Calculations on the reaction Ru(cymene)(chd)* → Ru(chd)* + cymene* on Ru(10-15) precovered with 0.6 cymene per nm² (1.69 nm² cell, chd: 1,3-cyclohexadiene, cymene: p-cymene) with harmonic transition-state theory on r2SCAN+rVV10//rev-vdW-DF2 (remark: the same calculation in rev-vdW-DF2 missed its lab check on clean surfaces' barriers; an adsorbate's ring lies on the surface, and has nearly left its metal; it may split as it lands; the barrier may be far too high, as the path may not begin at the reactant's lowest pose; the search may have missed a lower arrangement of the layer; may be too fast, as any rise to the separated fragments isn't counted) yield a log10 of the forward rate constant in s⁻¹ at 200 °C of 4.3, a log10 of the forward rate constant in s⁻¹ at 300 °C of 5.8 and a log10 of the forward rate constant in s⁻¹ at 400 °C of 6.8. Calculations on CH<sub>3</sub>N(CH<sub>2</sub>)CH<sub>3</sub>_ads → CH<sub>3</sub>N(CH<sub>2</sub>)CH<sub>2</sub>_ads + H_ads on aluminum-terminated Ni<sub>2</sub>Al<sub>3</sub>(10-11) with harmonic transition-state theory on rev-vdW-DF2 (remark: this method missed its lab check on barriers) yield a log10 of the forward rate constant in s⁻¹ at 200 °C of -0.1, a log10 of the forward rate constant in s⁻¹ at 300 °C of 2.1, a log10 of the forward rate constant in s⁻¹ at 400 °C of 3.7 and a log10 of the reverse rate coefficient in s⁻¹ per surface site at 300 °C, for unit coverages of the reacting species of -2.7. Calculations on Al(CH<sub>3</sub>)<sub>3</sub>* → Al(CH<sub>3</sub>)<sub>2</sub>* + CH<sub>3</sub>* on Al-terminated RuAl(100) with 1.9 PF<sub>3</sub> nm⁻² preadsorbed (slab area 1.07 × 10⁻¹⁴ cm² per cell) with harmonic transition-state theory on rev-vdW-DF2 (remark: this method missed its lab check on clean surfaces' barriers; an adsorbed state may be short-lived) yield a log10 of the forward rate constant in s⁻¹ at 200 °C of 5.6, a log10 of the forward rate constant in s⁻¹ at 300 °C of 7.0 and a log10 of the forward rate constant in s⁻¹ at 400 °C of 7.9. Calculations on the surface reaction Ta(CH<sub>3</sub>)<sub>3</sub>Cl<sub>2</sub>_ad → Ta(CH<sub>3</sub>)<sub>3</sub>Cl_ad + Cl_ad on Si-terminated TaSi<sub>2</sub>(10-12) in the presence of 17.7 coadsorbed Ta per nm² (slab area 1.53 × 10⁻¹⁴ cm² per cell) with harmonic transition-state theory on r2SCAN+rVV10//rev-vdW-DF2 (remark: the same calculation in rev-vdW-DF2 missed its lab check on clean surfaces' barriers; the surface itself rearranges; it may split as it lands; the layer has a lower arrangement that the search missed; the barrier may be far too high, as the path may not begin at the reactant's lowest pose; may be too fast, as any rise to the separated fragments isn't counted) yield a log10 of the forward rate constant in s⁻¹ at 200 °C of 9.9, a log10 of the forward rate constant in s⁻¹ at 300 °C of 10.4 and a log10 of the forward rate constant in s⁻¹ at 400 °C of 10.7. With harmonic transition-state theory on r2SCAN+rVV10//rev-vdW-DF2, we obtain for the reaction Al(dmap)(CH3)2* → Al(dmap)(CH3)* + CH3* on Al/Cu-terminated η2-CuAl(001) (axes b < c < a) (dmap: 1-dimethylamino-2-propoxide) (remark: the same calculation in rev-vdW-DF2 missed its lab check on barriers) a log10 of the forward rate constant in s⁻¹ at 200 °C of 7.6, a log10 of the forward rate constant in s⁻¹ at 300 °C of 8.6, a log10 of the forward rate constant in s⁻¹ at 400 °C of 9.2, a log10 of the reverse rate coefficient in s⁻¹ per surface site at 300 °C, for unit coverages of the reacting species of 7.2 and a log10 of the reaction probability per incident gas molecule at 300 °C of 0.0. With harmonic transition-state theory on rev-vdW-DF2, we obtain for the splitting of surface-bound NiI into adsorbed nickel and iodine atoms on Al-terminated NiAl(100) (remark: this method missed its lab check on barriers) a log10 of the forward rate constant in s⁻¹ at 200 °C of 9.2, a log10 of the forward rate constant in s⁻¹ at 300 °C of 9.7, a log10 of the forward rate constant in s⁻¹ at 400 °C of 10.1 and a log10 of the reverse rate coefficient in s⁻¹ per surface site at 300 °C, for unit coverages of the reacting species of 10.6. Calculations on H abstraction from CH<sub>3</sub>CH<sub>2</sub>I* to give CH<sub>2</sub>CH<sub>2</sub>I* and H* on Mo(110) bearing 1.7 PhEt per nm² (1.75 nm² cell, PhEt: ethylbenzene) with harmonic transition-state theory on optB88-vdW//rev-vdW-DF2 (remark: the same calculation in rev-vdW-DF2 missed its lab check on clean surfaces' barriers; the layer rearranges into a higher form than its reference, and a lower one may exist; the search may have missed a lower arrangement of the layer; the saddle is mainly another motion than the bond's breaking; may be too fast, as any rise to the separated fragments isn't counted; a reactant or product has no intact minimum; further bonds break past the saddle) yield a log10 of the forward rate constant in s⁻¹ at 200 °C of 10.1, a log10 of the forward rate constant in s⁻¹ at 300 °C of 10.5 and a log10 of the forward rate constant in s⁻¹ at 400 °C of 10.8. With harmonic transition-state theory on optB88-vdW//rev-vdW-DF2, we obtain for the reaction Ir(EtCp)(chd)* → Ir(cyclo[C(CHCH3)CHCHCHCH])(chd)* + H* on Ir(111) precovered with 5.6 CO per nm² (1.61 nm² cell, chd: 1,3-cyclohexadiene) (remark: the same calculation in rev-vdW-DF2 missed its lab check on clean surfaces' barriers; may be too fast, as any rise to the separated fragments isn't counted) a log10 of the forward rate constant in s⁻¹ at 200 °C of 4.1, a log10 of the forward rate constant in s⁻¹ at 300 °C of 5.6 and a log10 of the forward rate constant in s⁻¹ at 400 °C of 6.6. With harmonic transition-state theory on rev-vdW-DF2, we obtain for CHCHCCHCHC(a) → CHCHCCHCH(a) + C(a) on the rhodium (100) surface (remark: this method missed its lab check on barriers) a log10 of the forward rate constant in s⁻¹ at 200 °C of 5.7, a log10 of the forward rate constant in s⁻¹ at 300 °C of 7.0, a log10 of the forward rate constant in s⁻¹ at 400 °C of 7.9 and a log10 of the reverse rate coefficient in s⁻¹ per surface site at 300 °C, for unit coverages of the reacting species of 0.7. Calculations on the reaction Cu(hfac)2* → Cu(CF3C(O)CC(CF3)O)(hfac)* + H* on Al-terminated θ-CuAl2(001) precovered with 2.7 C2H5 per nm² (1.83 nm² cell, hfac: hexafluoroacetylacetonate) with harmonic transition-state theory on optB88-vdW//rev-vdW-DF2 (remark: the same calculation in rev-vdW-DF2 missed its lab check on clean surfaces' barriers; the surface itself rearranges; it may split as it lands; a lower path, on which other bonds change too, may exist; may be too fast, as any rise to the separated fragments isn't counted; further bonds break past the saddle) yield a log10 of the forward rate constant in s⁻¹ at 200 °C of -15.3, a log10 of the forward rate constant in s⁻¹ at 300 °C of -10.3 and a log10 of the forward rate constant in s⁻¹ at 400 °C of -6.8. With harmonic transition-state theory on rev-vdW-DF2, we obtain for Si<sub>3</sub>H<sub>8</sub>* → SiH<sub>3</sub>SiH<sub>2</sub>* + SiH<sub>3</sub>* on tetragonal MoSi<sub>2</sub>(112) (Si-terminated) with 5.6 I/nm² preadsorbed (slab area 1.24 × 10⁻¹⁴ cm² per cell) (remark: this method missed its lab check on clean surfaces' barriers; the surface itself rearranges; the barrier may be far too high, as the path may not begin at the reactant's lowest pose; the layer rearranges into a higher form than its reference, and a lower one may exist; the search may have missed a lower arrangement of the layer; only an estimate, as no saddle converged) a log10 of the forward rate constant in s⁻¹ at 200 °C of -15.8, a log10 of the forward rate constant in s⁻¹ at 300 °C of -11.2 and a log10 of the forward rate constant in s⁻¹ at 400 °C of -8.0. Calculations on the reaction Ta(N(CH3)2)4(NH)* + H* → Ta(N(CH3)2)3(NH)* + HN(CH3)2* on N-terminated ε-TaN(10-11) with harmonic transition-state theory on r2SCAN+rVV10//rev-vdW-DF2 (remark: the same calculation in rev-vdW-DF2 missed its lab check on barriers) yield a log10 of the forward rate constant in s⁻¹ at 200 °C, per site at unit coverages of -12.5, a log10 of the forward rate constant in s⁻¹ at 300 °C, per site at unit coverages of -8.0, a log10 of the forward rate constant in s⁻¹ at 400 °C, per site at unit coverages of -4.9 and a log10 of the reverse rate coefficient in s⁻¹ per surface site at 300 °C, for unit coverages of the reacting species of -18.0. With harmonic transition-state theory on optB88-vdW//rev-vdW-DF2, we obtain for the reaction Co(EtCp)2* → Co(cyclo[C(CHCH3)CHCHCHCH])(EtCp)* + H* on Si-terminated CoSi2(111) precovered with 2.0 (EtCp) per nm² (slab area 1.49 × 10⁻¹⁴ cm² per cell) (remark: the same calculation in rev-vdW-DF2 missed its lab check on clean surfaces' barriers; the layer rearranges into a higher form than its reference, and a lower one may exist; the search may have missed a lower arrangement of the layer; may be too fast, as any rise to the separated fragments isn't counted) a log10 of the forward rate constant in s⁻¹ at 200 °C of -4.1, a log10 of the forward rate constant in s⁻¹ at 300 °C of -1.2, a log10 of the forward rate constant in s⁻¹ at 400 °C of 0.8 and a log10 of the reactive sticking probability at 300 °C, assuming no blocking by the layer of -10.0. Calculations on the decomposition of CH<sub>3</sub>CH(CH<sub>3</sub>)NCCH<sub>2</sub>* into CH<sub>3</sub>C(CH<sub>3</sub>)NCCH<sub>2</sub>* and H* over Ni/Si-terminated NiSi(010) (lattice constants ordered b < a < c) with harmonic transition-state theory on RPBE//rev-vdW-DF2 yield a log10 of the forward rate constant in s⁻¹ at 200 °C of 2.3, a log10 of the forward rate constant in s⁻¹ at 300 °C of 4.1, a log10 of the forward rate constant in s⁻¹ at 400 °C of 5.3, a log10 of the reverse rate coefficient in s⁻¹ per surface site at 300 °C, for unit coverages of the reacting species of 5.9 and a log10 of the reaction probability per incident gas molecule at 300 °C of -2.9. Calculations on the reaction Hf(CH3O)(MeCp)2(NH2)* → Hf(CH3O)(MeCp)2(NH)* + H* on Hf/N-terminated HfN(100) with harmonic transition-state theory on optB88-vdW//rev-vdW-DF2 (remark: the same calculation in rev-vdW-DF2 missed its lab check on barriers) yield a log10 of the forward rate constant in s⁻¹ at 200 °C of 0.0, a log10 of the forward rate constant in s⁻¹ at 300 °C of 2.2, a log10 of the forward rate constant in s⁻¹ at 400 °C of 3.8 and a log10 of the reverse rate coefficient in s⁻¹ per surface site at 300 °C, for unit coverages of the reacting species of -0.7.